We ran PBEsol on the neutral Ta vacancy in WTaCN in P6̄m2 (32-atom cell, μ_i = μ_i(pure element)) and found that its formation energy is 4.03 eV.
We ran HISS on Se substituting for S (3-fold site) in Bi₅S₈ in F4̄3m (1 of 16 replaced) (remark: doubtful: the cell's symmetry or starting geometry may have kept it from a lower structure) and found that its density of states within about 0.4 eV of the Fermi level is 0.213 states/eV per atom.
We ran HSE06 on YLa₃O₆ in Cm and found that its mean electron effective mass is 1.04 electron masses.
We ran PBEsol on a slab model of the (001) surface of AlNi₂Pt₆ (thickness t ≈ 8 Å (ordered-cell indices), Ir substitution at the outermost Pt sites) (remark: doubtful) and found that its net magnetic moment is 0.10 μB per atom.